dissociation of adsorbed AlFI into adsorbed AlF and I on the Al/Rh-terminated RhAl(110) surface
functional: r²SCAN+rVV10//rev-vdW-DF2
remark: this method puts whole depositions too far uphill; a pose with a barely broken bond is lower
reaction energy (each species adsorbed separately): -0.69 eV

bare TiN(100) surface, reaction Et2S → C2H5S* + C2H5* (Et2S = diethyl sulfide), cell footprint 1.16 nm², gas pressure set to 10 Pa
functional: transition-state theory on optB88-vdW//r²SCAN+rVV10
remark: r2SCAN+rVV10 missed its lab check on sticking probabilities; the product can fall back, so it assumes a further step that takes 1 s
log10 of the net rate per site in s⁻¹, ignoring competing reactions (150 °C): 1.1
log10 of the net rate per site in s⁻¹, ignoring competing reactions (250 °C): 1.2
log10 of the net rate per site in s⁻¹, ignoring competing reactions (350 °C): -0.4
log10 of the net rate per site in s⁻¹, ignoring competing reactions (450 °C): -2.0

CCHCHCHC* → CCHCHCC* + H* on O-precovered Al/Ni-terminated NiAl(110) (8.5 O/nm²), lateral cell area: 0.94 nm²
functional: harmonic transition-state theory on RPBE//rev-vdW-DF2
remark: the layer rearranges into a higher form than its reference, and a lower one may exist; the surface itself rearranges
log10 of the forward rate constant in s⁻¹ (200 °C): -14.6
log10 of the forward rate constant in s⁻¹ (300 °C): -9.7
log10 of the forward rate constant in s⁻¹ (400 °C): -6.2
log10 of the backward rate constant in s⁻¹ (300 °C, per site at unit coverages): 3.0

the reaction 2 RhAl(s) + [RhCl3]2(g) → 4 Rh(s) + [AlCl3]2(g)
functional: RPBE//rev-vdW-DF2
remark: this method missed its lab check, putting depositions too far uphill
electronic reaction energy: -5.63 eV
reaction free energy with each gas at 1 bar (200 °C): -5.46 eV
reaction free energy with each gas at 1 bar (300 °C): -5.42 eV
reaction free energy with each gas at 1 bar (400 °C): -5.39 eV

amorphous indium gallium oxide with an atomic In:Ga ratio of 1:5, Ga atom (neighbours O at 1.82, 1.86 and 1.95 Å; nearest metal Ga at 2.79 Å; 1.83 Å from the defect) with the most spin in its sphere at an O vacancy (charge +1; the missing O was bonded to 3 Ga; nearest metals Ga at 1.8 Å, Ga at 2.2 Å, Ga at 2.2 Å, Ga at 2.7 Å and Ga at 3.4 Å)
functional: DFT-r2SCAN
remark: a learned potential made the glass; this form is never the stable one in HSE06
net s spin on the atom (in its PAW sphere): 0.160 electrons
net p spin on the atom (in its PAW sphere): 0.119 electrons
net d spin on the atom (in its PAW sphere): 0.000 electrons

otherwise H-saturated Si(001)(2×1), reaction SiH3CH3(g) → SiH3* + CH3* (dissociative adsorption) at the two atoms of one dimer (bare Si and bare Si), lateral cell area of 2.36 nm²
functional: transition-state theory on HSE06-D3(BJ)//r²SCAN+rVV10
remark: r2SCAN+rVV10 missed its lab check on barriers
log10 of the rate of crossing the barrier in s⁻¹ (from the gas at 1 Torr, per free site, 400 °C): -3.6
log10 of the rate of crossing the barrier in s⁻¹ (from the gas at 1 Torr, per free site, 600 °C): -2.3
log10 of the rate of crossing the barrier in s⁻¹ (from the gas at 1 Torr, per free site, 800 °C): -1.3
log10 of the rate of crossing the barrier in s⁻¹ (from the gas at 1 Torr, per free site, 1000 °C): -0.7
log10 of the rate constant of crossing the barrier in s⁻¹ (from the adsorbed state, 400 °C): 2.9
log10 of the rate constant of crossing the barrier in s⁻¹ (from the adsorbed state, 600 °C): 5.2

an isolated pair of neutral Ge and Hf atoms, lowest electronic state found, relative to the separate atoms
functional: scalar-relativistic r²SCAN
remark: not checked against measurements
interaction energy (0.8 Å apart): 459.7 eV
interaction energy (0.9 Å apart): 279.0 eV

monoclinic (P21/c) ZrO2 with Y on 3.12% of the cation sites and Ta on 3.12% of the cation sites, stress-free, one quasi-random Zr30YTaO64 cell
functional: DFT-PBEsol
mean static permittivity (at fixed strain): 20.8
lowest principal static permittivity (at fixed strain): 16.9
middle principal static permittivity (at fixed strain): 21.7
highest principal static permittivity (at fixed strain): 23.7